Calculated properties

Crystal  Space group  System  Theory  Remark  Result
aluminum arsenide  F4̄3m  copper interstitial at the As-core 30-degree Shockley partial, Burgers vector 1/6⟨112⟩, line along ⟨110⟩, glide plane (111), core structure: glide set, with its core atoms paired along the line, one defect per 16.1 Å of line  DFT-r2SCAN  -  nearest-neighbour distance of Cu in the bulk, charge state +1 2.49 Å; Lowdin charge of Cu, bulk defect in charge state +1 0.83 e
GaP  F-43m  interstitial Cu at the P core of the Lomer edge dislocation, Burgers vector 1/2⟨110⟩, line along ⟨110⟩, glide plane (001), core structure: 5/7 ring, one defect per 15.4 Å of line  DFT-r2SCAN  the crystal between the cell's cores is strongly sheared  shortest bond length of Cu at the dislocation core in the -1 charge state 2.28 Å; q_Löwdin(Cu) at the dislocation core, defect charge q = -1 0.76 e; distance of the lowest-energy site from the dislocation core centre, charge state -1 3.0 Å; excess Voronoi cell volume in the defect-free core at its preferred segregation site (charge state -1) 6.2 %